Calculated properties

When CoRuY4 in I422 is calculated with GGA-PBEsol, the lowest optical phonon at the zone centre (negative if imaginary) is 65.09 cm⁻¹. When CaLa2O6V in R-3 is calculated with GGA-PBEsol, the lowest optical phonon at the zone centre (negative if imaginary) is 92.07 cm⁻¹. As measured, Cd (P63/mmc) has a resistivity of 6.54 μΩ cm (hcp, in the basal plane, 298 K), a resistivity of 7.79 μΩ cm (single crystal, along c, at normal temperature) and an electron–phonon coupling constant of 0.42 (empirical value). We ran GGA-PBEsol on hcp cadmium metal and found that its lowest optical phonon at the zone centre (negative if imaginary) is 36.98 cm⁻¹, its resistivity from phonons at 300 K (in the basal plane) is 8.692 μΩ cm, its resistivity from phonons at 300 K (along c) is 13.00 μΩ cm, its electron-phonon coupling constant λ is 0.585 and its electrons' mean free path at 300 K is 12.94 nm. When SnSi2Ge3 in Cm is calculated with PET-OMAD-S (machine-learned potential), the lowest optical phonon at the zone centre (negative if imaginary) is 63.65 cm⁻¹. We ran rVV10 on GaIn3SSe3 in R3m and found that its lowest optical phonon at the zone centre (negative if imaginary) is 18.91 cm⁻¹. When NiSiSr in P4/nmm is calculated with GGA-PBEsol, the lowest optical phonon at the zone centre (negative if imaginary) is 85.80 cm⁻¹, the resistivity from phonons at 300 K (in the basal plane) is 21.44 μΩ cm, the resistivity from phonons at 300 K (along c) is 28.02 μΩ cm, the electron-phonon coupling constant λ is 0.367 and the electrons' mean free path at 300 K is 7.132 nm. When copper(III) fluoride in R-3c (-1.2% biaxial strain in the (10-10) plane) is calculated with WC, the lowest optical phonon at the zone centre (negative if imaginary) is 152.4 cm⁻¹. When GeO4Ti in I-4m2 (-1.2% biaxial strain in the (110) plane) is calculated with GGA-PBEsol, the lowest optical phonon at the zone centre (negative if imaginary) is 183.1 cm⁻¹, the mean electronic relative permittivity is 5.323 and the long-wavelength refractive index (mean over directions) is 2.307.